Calculations on gaseous PdO(OH) (name: hydroxooxopalladium) with r2SCAN-D4//ωB97X-D3(BJ) (remark: the doublet is spin-contaminated, so the true gap may differ much) yield a relative electronic energy of the doublet state (quartet = 0) of 0.18 eV.
With PW6B95-D3(BJ)//ωB97X-D3(BJ), we obtain for MoO2Br2 + SiH3N(CH3)2 → MoO2(N(CH3)2)Br + SiH3Br (ligand exchange, gas phase) (remark: not checked against measurements) a reaction enthalpy ΔHr (298 K) of -23.8 kJ/mol.
Calculations on a surface Cu atom (bonded to 9 Cu, and to Si of the adsorbate; level with the adsorbate-free surface's top heavy atom; Cu-Cu 2.47 to 2.55 Å, Cu-adsorbate Si 2.74 Å) beside the adsorbed product of the step SiMe3* → SiMe2* + Me* (earlier: SiMe3(NMe2) dissociates at its bond to NMe2) on pristine Cu(111) (coverage 1.14 per nm²) with r2SCAN on r2SCAN+rVV10 geometries (remark: the product may have lower forms) yield a Q_Bader of Cu (ground state) of 0.03 e and a Bader atomic charge q(Cu) in the core-hole final state, hole charge counted of 0.53 e.
With transition-state theory on rev-vdW-DF2//r2SCAN+rVV10, we obtain for the reaction HfCl4 → HfCl3* + Cl* at a full inhibitor layer of tris(dimethylamino)(methyl)silane (bound by SiMe(NMe2)3 → SiC5H15N2* + C2H6N*; 1.3 per nm²) on bare W(110) surface (1.48 nm² cell, gas at 10 Pa) (remark: not checked against measurements; a higher saddle may lie on the way; from a constrained structure, not a true saddle; the inhibitors move aside, over an unknown barrier; the top may be a constrained point on the way into the layer; with estimated vibrations) an Arrhenius activation energy of the reaction from the adsorbed state at 250 °C of 0.73 eV, a lg(k/s⁻¹) for the reaction starting from the adsorbed state, 250 °C of 4.2 and a log10 of the reaction probability per impingement at T = 250 °C of -9.5.
With transition-state theory on CCSD(T)//PBE0-D3(BJ) with Lindemann falloff, we obtain for the gas-phase reaction HiPr-amd → CH3CH(CH3)NHC(CH3)NH + CH3CHCH2 (HiPr-amd: N,N'-diisopropylacetamidine) (remark: the same calculation in ωB97M-V missed its lab check on main-group rates) a log10 k(T, p) in s⁻¹ for T = 300 °C, p = 100 Pa, bath gas N2 of -12.0.
With PBEsol + transition-state theory with r2SCAN vibrations, we obtain for V_TiV_Si in Ti5Si3 (P6_3/mcm) (remark: the same calculation in r2SCAN missed its lab check on diffusion in compounds) a base-10 logarithm of the c-axis defect diffusivity in cm²/s at 300 °C of -11.1.
Calculations on the reaction HfCl4 → HfCl3* + Cl* at a full inhibitor layer of aniline (bound by aniline + OH* → C6H6N* + H2O; 4.3 per nm²), less one molecule per cell, on amorphous InGaZnO4 with 6.9 OH per nm² (1.16 nm² cell, gas at 10 Pa) with transition-state theory on r2SCAN+rVV10 (remark: not checked against measurements; from a constrained structure, not a true saddle; one patch of a glass that a learned potential made; the product can fall back, so it assumes a further step that takes 1 s; the slab has a lower form; with estimated vibrations) yield a log10 of the site-normalised net rate (s⁻¹) at 150 °C, parallel reactions not considered of -1.9, a log10 of the site-normalised net rate (s⁻¹) at 250 °C, parallel reactions not considered of -3.9 and a log10 of the site-normalised net rate (s⁻¹) at 350 °C, parallel reactions not considered of -5.5.
Calculations on manganese at the coincidence interface joining Cu(111) to bcc Ta(110) (one solute atom per 0.78 nm², matched at 14:10 surface cells, rotated by 10.2°, Ta strained by 3.1% and -2.7%) with r2SCAN (remark: not checked against measurements; an idealized interface, with no sites tried inside the Ta) yield an energy change on moving the solute from a substitutional site in bulk Cu to the most stable segregation site of -0.10 eV.